First-principles data

HSE gives a substitutional Sn impurity at the Hf site (SnHf) in baddeleyite-type hafnium(IV) oxide (charge +1, spin 1/2, about C1 symmetry, nucleus: Sn with 7 O at 2.03 to 2.33 Å, part of the defect, 2.16 Å from the atom with the most spin) (remark: the isotropic part lacks core polarization) a principal ¹¹⁹Sn hyperfine value (smallest in size) of 117 MHz, a principal ¹¹⁹Sn hyperfine value (middle in size) of 121 MHz and a principal ¹¹⁹Sn hyperfine value (largest in size) of 134 MHz.

r2SCAN ΔSCF on r2SCAN+rVV10 geometries predicts that a C atom (bonded to H and 2 C, and to In of the surface) of intact adsorbed MgCp2 on amorphous InGaZnO₄ bearing 6.9 OH groups per square nanometer (coverage = 0.86/nm2) (remark: its lab check passed, but had no case like this; one small patch, and a learned potential made the glass; the surface is metastable, as it has a lower form; partly dissociated, with a bond stretched by over 18%; a bond of the surface opens) has a core-level C 1s binding energy (from the vacuum level of the adsorbate-free surface, calibrated to one measured line) of 289.00 eV.